DFT results

bare RuAl (110) substrate, surface Ru atom (bonded to 6 Al and 4 Ru, and to N of the adsorbate; 0.1 Å above the adsorbate-free surface's top heavy atom) beside intact adsorbed EtNH2, surface coverage 1.00 nm⁻² | r2SCAN ΔSCF on r2SCAN+rVV10 geometries (remark: its lab check passed, but had no case like this) | ΔE_B(Ru 3d5/2) relative to the substrate line 0.21 eV | initial-state contribution to the substrate-referenced ruthenium 3d5/2 binding-energy shift 0.33 eV | final-state (screening) contribution to the Ru 3d5/2 binding energy shift from the substrate line -0.12 eV